BeMgSn2P4 (space group I-42m) (in the unit cell of BeMgSn2As4) was studied in DFT-PBEsol, where its lowest zone-center optical phonon frequency (negative if imaginary) equals 89.07 cm⁻¹. Within DFT-r2SCAN, B3As2Sb (space group P3m1) is found to have a lowest zone-center optical phonon frequency (negative if imaginary) of 103.1 cm⁻¹, an isotropic average of the lattice thermal conductivity tensor at 300 K of 337.8 W/m-K, a κL perpendicular to c at 300 K of 412.0 W/m-K, a κL along the c axis at 300 K of 189.3 W/m-K and a directionally averaged lattice thermal conductivity at 300 K without isotope scattering of 415.1 W/m-K. Within DFT-r2SCAN, CdZn2SeTe2 (space group Imm2) is found to have a lowest zone-center optical phonon frequency (negative if imaginary) of 48.22 cm⁻¹, an isotropic average of the lattice thermal conductivity tensor at 300 K of 7.183 W/m-K and a directionally averaged lattice thermal conductivity at 300 K without isotope scattering of 7.367 W/m-K. Within DFT-HSE06, A15 V3Ga (space group Pm-3n) is found to have a lowest zone-center optical phonon frequency (negative if imaginary) of -143.4 cm⁻¹.